Simulation summary

PBEsol predicts that Cd3TiRh4 (P4/mmm, tetragonal) has a D(E) averaged from about 0.2 eV below to about 0.2 eV above EF of 0.453 states/eV per atom, a shear modulus (VRH average) of 60.65 GPa, a polycrystalline Young's modulus (Hill) of 163.3 GPa, an elastic modulus C11 of 279.0 GPa, an elastic modulus C12 of 101.4 GPa and an elastic modulus C13 of 155.5 GPa.
MVS predicts that Y6O (P-31m) has a D(E) averaged from about 0.2 eV below to about 0.2 eV above EF of 1.331 states/eV per atom.
PBEsol gives YCuAl (C2/m) an enthalpy of formation of -0.4 eV atom⁻¹.
r²SCAN predicts that In3GaTeS3 (Pm, monoclinic) (+1% equibiaxial strain in (001)) has a theoretical Eg^dir of 1.697 eV.